DFT results

With HSE06 (partly with r2SCAN force constants) + T-matrix and Boltzmann transport, we obtain for interstitial C in bixbyite In2O3 in Ia-3 (charge +4, no free-carrier scattering, 1e20 defects/cm³) (remark: the same calculation in r2SCAN missed its lab check on dopants that give free carriers; the defect's scattering is probably a little low) a mean inverse phonon lifetime at 0.5 THz from defect-induced force-constant changes alone of 0.36 ns⁻¹, a mean inverse phonon lifetime at 1 THz from defect-induced force-constant changes alone of 6.7 ns⁻¹, a mean inverse phonon lifetime at 1.5 THz from defect-induced force-constant changes alone of 44 ns⁻¹, a mean inverse phonon lifetime at 2 THz from defect-induced force-constant changes alone of 170 ns⁻¹, a mean inverse phonon lifetime at 3 THz from defect-induced force-constant changes alone of 180 ns⁻¹ and a mean inverse phonon lifetime at 4 THz from defect-induced force-constant changes alone of 160 ns⁻¹. Calculations on interstitial P in zinc-blende GaAs in F-43m (charge -1, no free-carrier scattering, 1e20 defects/cm³) with HSE06 (partly with r2SCAN force constants) + T-matrix and Boltzmann transport (remark: the same calculation in r2SCAN missed its lab check on dopants that give free carriers; the defect's scattering is probably a little low; from a small supercell, whose images affect the defect strongly) yield a mean inverse phonon lifetime at 0.5 THz from defect-induced force-constant changes alone of 0.14 ns⁻¹, a mean inverse phonon lifetime at 1 THz from defect-induced force-constant changes alone of 3.6 ns⁻¹, a mean inverse phonon lifetime at 1.5 THz from defect-induced force-constant changes alone of 54 ns⁻¹, a mean inverse phonon lifetime at 2 THz from defect-induced force-constant changes alone of 88 ns⁻¹, a mean inverse phonon lifetime at 3 THz from defect-induced force-constant changes alone of 64 ns⁻¹ and a mean inverse phonon lifetime at 4 THz from defect-induced force-constant changes alone of 47 ns⁻¹. Calculations on a Cr_Ge center in alpha-germanium (1×10^20 uncharged defects per cm³, each with 2 unpaired electrons) with r2SCAN + T-matrix and Boltzmann transport (remark: this method missed its lab check; leaves out scattering by the defect's spin or reorientation) yield a mean inverse phonon lifetime at 0.5 THz from defect-induced force-constant changes alone of 0.066 ns⁻¹, a mean inverse phonon lifetime at 1 THz from defect-induced force-constant changes alone of 1.2 ns⁻¹, a mean inverse phonon lifetime at 1.5 THz from defect-induced force-constant changes alone of 11 ns⁻¹, a mean inverse phonon lifetime at 2 THz from defect-induced force-constant changes alone of 99 ns⁻¹, a mean inverse phonon lifetime at 3 THz from defect-induced force-constant changes alone of 61 ns⁻¹ and a mean inverse phonon lifetime at 4 THz from defect-induced force-constant changes alone of 12 ns⁻¹. With r2SCAN + T-matrix and Boltzmann transport, we obtain for a Mn_Zn center in zincite (zinc oxide) (1×10^20 uncharged defects per cm³, each with 5 unpaired electrons) (remark: this method missed its lab check; leaves out scattering by the defect's spin or reorientation; the longest shear waves are probably too slow) a mean inverse phonon lifetime at 0.5 THz from defect-induced force-constant changes alone of 0.0073 ns⁻¹ and a mean inverse phonon lifetime at 1 THz from defect-induced force-constant changes alone of 0.091 ns⁻¹. With PBEsol (partly with r2SCAN force constants) + T-matrix and Boltzmann transport, we obtain for a Ca_C center in zinc-blende silicon carbide (defect charge +2, Ca in a relaxed off-site position, scattering by free carriers excluded, 1e20 defects per cm³) (remark: the same calculation in r2SCAN missed its lab check on dopants that give free carriers; the defect's scattering is probably a little low; from a small supercell, whose images affect the defect strongly) a mean inverse phonon lifetime at 2 THz from defect-induced force-constant changes alone of 0.59 ns⁻¹, a mean inverse phonon lifetime at 3 THz from defect-induced force-constant changes alone of 5.2 ns⁻¹, a mean inverse phonon lifetime at 4 THz from defect-induced force-constant changes alone of 82 ns⁻¹, a mean inverse phonon lifetime at 6 THz from defect-induced force-constant changes alone of 150 ns⁻¹, a mean inverse phonon lifetime at 8 THz from defect-induced force-constant changes alone of 190 ns⁻¹ and a mean inverse phonon lifetime at 12 THz from defect-induced force-constant changes alone of 160 ns⁻¹. With PBEsol (partly with r2SCAN force constants) + T-matrix and Boltzmann transport, we obtain for a Ni_Al center in B3 aluminum arsenide (1×10^20 uncharged defects per cm³, each with 3 unpaired electrons) (remark: the same calculation in r2SCAN missed its lab check; leaves out scattering by the defect's spin or reorientation) a mean inverse phonon lifetime at 0.5 THz from defect-induced force-constant changes alone of 0.014 ns⁻¹, a mean inverse phonon lifetime at 1 THz from defect-induced force-constant changes alone of 0.25 ns⁻¹, a mean inverse phonon lifetime at 1.5 THz from defect-induced force-constant changes alone of 1.4 ns⁻¹, a mean inverse phonon lifetime at 2 THz from defect-induced force-constant changes alone of 4.3 ns⁻¹, a mean inverse phonon lifetime at 3 THz from defect-induced force-constant changes alone of 23 ns⁻¹ and a mean inverse phonon lifetime at 4 THz from defect-induced force-constant changes alone of 40 ns⁻¹. With r2SCAN + T-matrix and Boltzmann transport, we obtain for a B_Ga center in rhombohedral indium gallium zinc oxide in R3m, rhombohedral (ordered supercell, defect charge +2, B displaced from the lattice site after relaxation, defect density 1e20 cm^-3, excluding scattering by free carriers) (remark: this method missed its lab check on dopants that give free carriers; the defect's scattering is probably a little low; the real, disordered material conducts heat much less well) a mean inverse phonon lifetime at 0.5 THz from defect-induced force-constant changes alone of 0.084 ns⁻¹ and a mean inverse phonon lifetime at 2 THz from defect-induced force-constant changes alone of 51 ns⁻¹. Calculations on a Cu_Hf center in monoclinic hafnia (defect charge -2, spin moment 1 μB, off-site Cu configuration, n_def = 1×10²⁰ cm⁻³, scattering by free carriers excluded) with r2SCAN + T-matrix and Boltzmann transport (remark: this method missed its lab check on dopants that give free carriers; the defect's scattering is probably a little low; leaves out scattering by the defect's spin or reorientation; the host's anharmonic force constants fit less well than usual) yield a mean inverse phonon lifetime at 1.5 THz from defect-induced force-constant changes alone of 12 ns⁻¹, a mean inverse phonon lifetime at 2 THz from defect-induced force-constant changes alone of 82 ns⁻¹, a mean inverse phonon lifetime at 3 THz from defect-induced force-constant changes alone of 71 ns⁻¹, a mean inverse phonon lifetime at 4 THz from defect-induced force-constant changes alone of 75 ns⁻¹, a mean inverse phonon lifetime at 6 THz from defect-induced force-constant changes alone of 96 ns⁻¹ and a mean inverse phonon lifetime at 8 THz from defect-induced force-constant changes alone of 99 ns⁻¹. With PBEsol (partly with r2SCAN force constants) + T-matrix and Boltzmann transport, we obtain for a Pᵢ center in cubic boron arsenide in F4̄3m, cubic ([defect] = 1×10²⁰ cm⁻³, q = +1, ignoring scattering from mobile carriers) (remark: the same calculation in r2SCAN missed its lab check on dopants that give free carriers; from a small supercell, whose images affect the defect strongly) a mean inverse phonon lifetime at 1.5 THz from defect-induced force-constant changes alone of 44 ns⁻¹, a mean inverse phonon lifetime at 2 THz from defect-induced force-constant changes alone of 310 ns⁻¹, a mean inverse phonon lifetime at 3 THz from defect-induced force-constant changes alone of 53 ns⁻¹, a mean inverse phonon lifetime at 4 THz from defect-induced force-constant changes alone of 100 ns⁻¹, a mean inverse phonon lifetime at 6 THz from defect-induced force-constant changes alone of 80 ns⁻¹ and a mean inverse phonon lifetime at 8 THz from defect-induced force-constant changes alone of 72 ns⁻¹. Calculations on a Sc_Al center in sapphire (aluminum oxide) (1 × 10²⁰ cm⁻³ defects in the -1 charge state, 1 unpaired electron each, excluding scattering by free carriers) with r2SCAN + T-matrix and Boltzmann transport (remark: this method missed its lab check on dopants that give free carriers; the defect's scattering is probably a little low; leaves out scattering by the defect's spin or reorientation) yield a mean inverse phonon lifetime at 2 THz from defect-induced force-constant changes alone of 0.29 ns⁻¹, a mean inverse phonon lifetime at 3 THz from defect-induced force-constant changes alone of 1.4 ns⁻¹, a mean inverse phonon lifetime at 4 THz from defect-induced force-constant changes alone of 4.4 ns⁻¹, a mean inverse phonon lifetime at 6 THz from defect-induced force-constant changes alone of 45 ns⁻¹, a mean inverse phonon lifetime at 8 THz from defect-induced force-constant changes alone of 100 ns⁻¹ and a mean inverse phonon lifetime at 12 THz from defect-induced force-constant changes alone of 130 ns⁻¹. Calculations on a W_Ga center in gallium antimonide-I (charge state +1, 2 unpaired electrons, free-carrier scattering neglected, defect concentration 1 × 10²⁰ cm⁻³) with r2SCAN + T-matrix and Boltzmann transport (remark: this method missed its lab check on dopants that give free carriers; the defect's scattering is probably a little low; leaves out scattering by the defect's spin or reorientation) yield a mean inverse phonon lifetime at 0.5 THz from defect-induced force-constant changes alone of 0.068 ns⁻¹, a mean inverse phonon lifetime at 1 THz from defect-induced force-constant changes alone of 1.7 ns⁻¹, a mean inverse phonon lifetime at 1.5 THz from defect-induced force-constant changes alone of 19 ns⁻¹, a mean inverse phonon lifetime at 2 THz from defect-induced force-constant changes alone of 27 ns⁻¹ and a mean inverse phonon lifetime at 3 THz from defect-induced force-constant changes alone of 3.7 ns⁻¹. With HSE06 (partly with r2SCAN force constants) + T-matrix and Boltzmann transport, we obtain for La on Ga's site in alpha-Ga2O3 in R-3c (neutral, La relaxed off the site, 1e20 defects/cm³) (remark: the same calculation in r2SCAN missed its lab check; the change in the bonds probably reaches beyond the atoms calculated) a mean inverse phonon lifetime at 1.5 THz from defect-induced force-constant changes alone of 1.2 ns⁻¹, a mean inverse phonon lifetime at 2 THz from defect-induced force-constant changes alone of 4.8 ns⁻¹, a mean inverse phonon lifetime at 3 THz from defect-induced force-constant changes alone of 64 ns⁻¹, a mean inverse phonon lifetime at 4 THz from defect-induced force-constant changes alone of 100 ns⁻¹, a mean inverse phonon lifetime at 6 THz from defect-induced force-constant changes alone of 73 ns⁻¹ and a mean inverse phonon lifetime at 8 THz from defect-induced force-constant changes alone of 150 ns⁻¹. Calculations on a Ga_Be center in wurtzite beryllium oxide in P6₃mc, hexagonal ([defect] = 1×10²⁰ cm⁻³, q = -1, ignoring scattering from mobile carriers) with HSE06 (partly with r2SCAN force constants) + T-matrix and Boltzmann transport (remark: the same calculation in r2SCAN missed its lab check on dopants that give free carriers; the defect's scattering is probably a little low) yield a mean inverse phonon lifetime at 3 THz from defect-induced force-constant changes alone of 6.3 ns⁻¹, a mean inverse phonon lifetime at 4 THz from defect-induced force-constant changes alone of 48 ns⁻¹, a mean inverse phonon lifetime at 6 THz from defect-induced force-constant changes alone of 180 ns⁻¹, a mean inverse phonon lifetime at 8 THz from defect-induced force-constant changes alone of 180 ns⁻¹, a mean inverse phonon lifetime at 12 THz from defect-induced force-constant changes alone of 160 ns⁻¹ and a mean inverse phonon lifetime at 16 THz from defect-induced force-constant changes alone of 210 ns⁻¹.